{"compound": "Mg2NCl", "space_group": "P-6m2", "method": "GGA-PBEsol", "density of states within about 0.4 eV of the Fermi level [states/eV per atom]": 0.667}
{"compound": "Zr4S4Se3Te", "space_group": "P3m1", "method": "mBEEF", "density of states within about 0.4 eV of the Fermi level [states/eV per atom]": 0.226}
{"compound": "monoclinic ordered PtSSe0.5Te0.5", "space_group": "P21/m, #11", "system": "pressure: 1 GPa", "method": "rSCAN", "density of states within about 0.4 eV of the Fermi level [states/eV per atom]": 0.225}
{"compound": "rhombohedral Sn5Se6", "space_group": "R-3m, #166", "method": "LDA", "density of states within about 0.4 eV of the Fermi level [states/eV per atom]": 0.453}
{"compound": "orthorhombic Al2CoW2Nb", "space_group": "Pmma, #51", "method": "MS-B86bl", "density of states within about 0.4 eV of the Fermi level [states/eV per atom]": 0.823}
{"compound": "rhombohedral ordered Ba0.5Ca1.5Rh3Cu", "space_group": "R3m, #160", "system": "at the lattice parameters of BaCa3Pt6Cu2", "method": "r²SCAN", "density of states within about 0.4 eV of the Fermi level [states/eV per atom]": 0.878}
{"compound": "orthorhombic ordered NbSn1.5Ge0.5", "space_group": "Fdd2, #43", "system": "+1.2% [001] uniaxial strain", "method": "HSE", "density of states within about 0.4 eV of the Fermi level [states/eV per atom]": 0.415}
{"compound": "orthorhombic CuMnWReTa4", "space_group": "Pmm2, #25", "method": "r²SCAN", "density of states within about 0.4 eV of the Fermi level [states/eV per atom]": 0.515}
{"compound": "orthorhombic SnHg5Se4Te2", "space_group": "Pmm2, #25", "method": "MS-B86bl", "density of states within about 0.4 eV of the Fermi level [states/eV per atom]": 0.469}
{"compound": "orthorhombic VTi3SiC2", "space_group": "Cmcm, #63", "system": "at the lattice parameters of HfTi3SiC2", "method": "WC", "density of states within about 0.4 eV of the Fermi level [states/eV per atom]": 0.543}
{"compound": "tetragonal Bi2CuFeAg2O8", "space_group": "P-4, #81", "method": "AM05", "density of states within about 0.4 eV of the Fermi level [states/eV per atom]": 0.393, "spin polarisation near the Fermi level [%]": 18.97, "largest spin moment on one atom [μB]": 2.615}
{"compound": "ZrMoSn2S8", "space_group": "C2/m", "system": "+1.2% uniaxial strain along [100]", "method": "r²SCAN", "density of states within about 0.4 eV of the Fermi level [states/eV per atom]": 0.434, "energy relative to the unstrained cell [meV/atom]": 0.699, "uniaxial stress, positive in tension [GPa]": 0.905}
{"compound": "tetragonal MoLi2NaO4", "space_group": "P-421m, #113", "method": "LAK", "density of states within about 0.4 eV of the Fermi level [states/eV per atom]": 0.177, "spin polarisation near the Fermi level [%]": 85.03, "largest spin moment on one atom [μB]": 0.899}
{"compound": "triclinic C14H8AuP6O2", "space_group": "P-1, #2", "system": "pressure: 3 GPa", "method": "BEEF-vdW", "density of states within about 0.4 eV of the Fermi level [states/eV per atom]": 0.091}
{"compound": "CrRhPd6", "space_group": "P4/mmm", "system": "-3% biaxial strain in the (110) plane", "method": "r2SCAN+rVV10", "remark": "doubtful", "density of states within about 0.4 eV of the Fermi level [states/eV per atom]": 1.311, "largest spin moment on one atom [μB]": 3.335}
{"compound": "tetragonal Al4NiCo5Ti2", "space_group": "I4/mmm, #139", "method": "r2SCAN+rVV10", "density of states within about 0.4 eV of the Fermi level [states/eV per atom]": 0.667}